Computed values

[DFT-r2SCAN] rhombohedral Ga1 La1 Ni1 Pd1 [R3m]: permittivity at 633 nm (ε1) = -2.8, permittivity at 633 nm (ε2) = 17
[r2SCAN+rVV10] tetragonal Ag1 Al1 I4 [I-4]: electrons per atom (filled shells, Ag 4d) = 9.9, band centre from the valence band top (filled shells, Ag 4d) = -2.48 eV, electrons per atom (filled shells, Al 3p) = 1.8, electrons per atom (filled shells, I 5p) = 5.3, band centre from the valence band top (filled shells, I 5p) = -1.72 eV
[r2SCAN+rVV10] triclinic C28H22Cl4N2Pt [P-1]: mean Bader basin volume (N) = 16.9 Å³, mean Bader basin volume (H) = 6.8 Å³, mean Bader basin volume (Pt) = 13.5 Å³, mean Bader basin volume (C) = 11.1 Å³, mean Bader basin volume (Cl) = 29.8 Å³
[DFT-r2SCAN] monoclinic Hf4 Ni2 P1 Sb1 [Pm]: electrons per atom (filled shells, Sb 5p) = 3.7, band centre from the Fermi level (filled shells, Sb 5p) = -4.10 eV, electrons per atom (filled shells, P 3p) = 3.8, band centre from the Fermi level (filled shells, P 3p) = -4.62 eV
[DFT-r2SCAN] monoclinic Au1 Ba1 F6 [C2/m]: largest spin moment within a sphere = 0.38 μB
[r2SCAN+U] rhombohedral Cd1 Mn2 O6 Sn1 [R3]: mean Bader charge (Cd) = 1.34 e, mean Bader charge (Mn) = 1.79 e, mean Bader charge (Sn) = 2.52 e, mean Bader charge (O) = -1.24 e
[DFT-r2SCAN] orthorhombic Al6 Ir1 Rh5 [Cmmm]: electrons per atom (filled shells, Rh 4d) = 8.5, band centre from the Fermi level (filled shells, Rh 4d) = -3.64 eV, electrons per atom (filled shells, Ir 5d) = 8.2, band centre from the Fermi level (filled shells, Ir 5d) = -3.93 eV, electrons per atom (filled shells, Al 3p) = 2.1, band centre from the Fermi level (filled shells, Al 3p) = -5.02 eV
[DFT-r2SCAN] cubic Ba4 Nb3 O12 Y1 [Im-3m]: electrons per atom (filled shells, O 2p) = 5.0, band centre from the Fermi level (filled shells, O 2p) = -5.23 eV
[DFT-r2SCAN] Co4PdGa5 [P4/mmm]: energy of formation = -0.3 eV per atom
[DFT-r2SCAN] tetragonal Cu3 Ge4 Ir1 Y2 [P-4m2]: shear modulus = 36.3 GPa, Young's modulus = 98.9 GPa, Poisson ratio = 0.36, density = 8.32 g/cm³, hydrostatic bulk modulus = 120 GPa, universal anisotropy index = 0.06
[DFT-r2SCAN] tetragonal Co2 Ta1 Ti3 [P4/mmm]: quadrupole coupling size (Co) = 5.45 MHz, highest NQR line (Co) = 1.17 MHz
[r2SCAN+rVV10] monoclinic Cl8 Mg3 Rb2 [C2/m]: volume = 28 Å³ per atom
[DFT-HSE06] monoclinic Br2 I4 Rb2 Ti1 [C2/m]: calculated band gap = 1.9 eV
[r2SCAN+rVV10] RbK3Au2Sb2 [Pm]: energy above hull = 3 meV/atom, cohesive energy = 2.68 eV/atom, density = 5.16 g/cm³, formation energy with spin-orbit coupling = -0.571 eV/atom
[DFT-r2SCAN] tetragonal O1 Si2 Sr2 Y2 [I4/mmm]: resistivity times mean free path along worst axis = 399 ×10⁻¹⁶ Ω m²
[DFT-r2SCAN] trigonal Ag3 Ca4 Pd2 [P-3m1]: electrons per atom (filled shells, Pd 4d) = 9.7, band centre from the Fermi level (filled shells, Pd 4d) = -2.79 eV, electrons per atom (filled shells, Ag 4d) = 9.9, band centre from the Fermi level (filled shells, Ag 4d) = -5.01 eV
[r2SCAN+U] triclinic Na6Co(SO4)4·4H2O [P-1]: distance to the next valence band of its spin = 0.03 eV, distance to the valence top of the other spin = 0.05 eV
[DFT-r2SCAN] tetragonal Co1 Ni4 V3 [I4/mmm]: quadrupole coupling size (Ni) = 6.62 MHz, highest NQR line (Ni) = 3.59 MHz
[r2SCAN+rVV10] monoclinic Ba1 Ca1 La2 Se4 [P2/m]: energy of formation = -2.2 eV per atom
[DFT-r2SCAN] monoclinic Hf1 Mg1 N4 Nb2 [P2/m]: resistivity times mean free path along worst axis = 22.5 ×10⁻¹⁶ Ω m²
[DFT-r2SCAN] tetragonal Nb1 Rh8 [I4/mmm]: nearest neighbours (Rh–Rh) = 2.68 Å, nearest neighbours (Nb–Rh) = 2.69 Å
[DFT-r2SCAN] CaIrVO6 [C2/c]: volume = 12 Å³ per atom
[DFT-r2SCAN] monoclinic tridymite (SiO2) [Cc]: mean Bader basin volume (Si) = 2.7 Å³, mean Bader basin volume (O) = 18.9 Å³
[DFT-r2SCAN] orthorhombic Mo3 V1 W4 [Immm]: field gradient Vzz (V) = -0.64 ×10²¹ V/m², field gradient's asymmetry (V) = 0.90, quadrupole coupling size (V) = 0.809 MHz, highest NQR line (V) = 0.158 MHz
[DFT-r2SCAN] trigonal Al1 O8 Tl1 W2 [P-3m1]: calculated least direct gap with spin-orbit coupling = 5.05 eV
[r2SCAN+U shifted to the HSE06 gap] monoclinic Fe1 La1 O6 W1 [Pc]: onset of direct absorption at 1 per μm = 3.36 eV, calculated onset above band gap = 0.11 eV, onset of direct absorption at 10 per μm = 3.63 eV, direct absorption at 589 nm = 0.00 per μm, efficiency of an ideal solar cell 0.5 μm thick by direct absorption = 1.9 %
[DFT-r2SCAN] GaPaV2O8 [Cmmm]: electrons per atom (filled shells, Pa 5f) = 1.5, band centre from the valence band top (filled shells, Pa 5f) = -3.25 eV, electrons per atom (filled shells, V 3d) = 2.9, band centre from the valence band top (filled shells, V 3d) = -3.43 eV, electrons per atom (filled shells, O 2p) = 4.8, band centre from the valence band top (filled shells, O 2p) = -3.82 eV
[DFT-r2SCAN] tetragonal Mg3 Mo1 Pd12 [P4/mmm]: field gradient Vzz (Mo) = 1.37 ×10²¹ V/m², field gradient's asymmetry (Mo) = 0.00, quadrupole coupling size (Mo) = 0.727 MHz, highest NQR line (Mo) = 0.218 MHz
[r2SCAN+rVV10] triclinic C26H22Br2N2O2 [P-1]: calculated least direct gap = 2.14 eV
[DFT-r2SCAN] monoclinic Au1 S2 Sc4 Se1 [P2/m]: field gradient Vzz (Se) = 3.77 ×10²¹ V/m², field gradient's asymmetry (Se) = 0.11
[DFT-r2SCAN] LaY2HfN4 [P2/m]: mean Bader charge (La) = 1.68 e, mean Bader charge (Y) = 1.88 e, mean Bader charge (Hf) = 2.25 e, mean Bader charge (N) = -1.92 e
[DFT-r2SCAN] tetragonal F8 Li2 Np1 Pu1 [I-4]: sizes of spin moments (with spin-orbit coupling, Np) = 3.36 μB, sizes of spin moments (with spin-orbit coupling, Pu) = 4.29 μB, net spin moment (with spin-orbit coupling) = 0.97 μB per formula unit